r²SCAN gives interstitial aluminum in Al2Lu [Fd-3m] (remark: not checked against measurements) an effective formation energy at 300 °C and exact stoichiometry of 4.12 eV.
GGA-PBEsol predicts that interstitial gold in AuAl [P2_1/m] (cell with β = 92°) (remark: not checked against measurements) has an effective formation energy at 300 °C and exact stoichiometry of 1.65 eV.
RPBE predicts that interstitial Si in TiSi2 [Cmcm] (remark: not checked against measurements) has an effective formation energy at 300 °C and exact stoichiometry of 4.03 eV.
r²SCAN predicts that interstitial ruthenium in RuSi [Pm-3m] (remark: not checked against measurements) has an effective formation energy at 300 °C and exact stoichiometry of 8.30 eV.
GGA-PBEsol gives an adsorbed Si atom on Rh/Si-terminated RhSi(101) (MnP type) (top atoms shifted to the lowest form found in the cut's own cell) (remark: not checked against measurements) an E_f,eff (300 °C, stoichiometric bulk reference) of 1.01 eV.
GGA-PBEsol gives a single Y vacancy on Si-terminated YSi(110) (CrB type) (ideal cut, lowest-energy termination) (remark: not checked against measurements; its lowest form is 2 × Si vacancy plus Y vacancy plus 2 × Si adatom; a lower form of the defect may exist; uses lower magnetic states in which it wasn't relaxed; this ideal face wouldn't be stable in equilibrium) an E_f,eff (300 °C, stoichiometric bulk reference) of 1.55 eV.
GGA-PBEsol predicts that the Al vacancy on Al-terminated D023 Al3Zr(101) (ideal cut, lowest-energy termination) (remark: not checked against measurements) has an E_f,eff (300 °C, stoichiometric bulk reference) of 0.43 eV.
GGA-PBEsol gives the Si vacancy on the Hf/Si-terminated (110) surface of FeB-type HfSi (ideal cut) (remark: not checked against measurements; another, rearranged cut of this plane is lower; this ideal face wouldn't be stable in equilibrium) an E_f,eff (300 °C, stoichiometric bulk reference) of 2.18 eV.